| Compound | Case | Theory | Remark | Result |
|---|---|---|---|---|
| the aqueous cleavage of the Sn-O bond of SnF3-OSi(OH)3 (a cluster model of a silicate of Sn) by water | 3 further explicit waters, in pure water, hydrolysis | LC-ωPBE-D3(BJ)/SMD//B3LYP-D4 | this method missed its lab check; the change with temperature is unreliable; the metal has fewer neighbors than in many solids, so may react far more easily than its film; the metal may hold too few waters; ωB97M-V's barriers on metals are below measured ones; forms with a further bridge, which can be much lower, were left out | log10(k_Eyring/s⁻¹) per bond at 80 °C in pure water 2.3; log10(k_Eyring/s⁻¹) per bond at 160 °C in pure water 4.3 |
| bare β-Mo2N(001) | recoil ejection of Mo from the surface, individual trajectory of molybdenum recoiling perpendicularly outward from 0.43 Å below the slab's highest atom, initial kinetic energy 7.835 eV, 2 Mo–N bonds to the surface, 0 K, 1.44 nm² cell | r2SCAN molecular dynamics | - | Mo restoring force (t = 162.01 fs) 0.43 eV/Å; Mo restoring force (t = 206.92 fs) 0.22 eV/Å |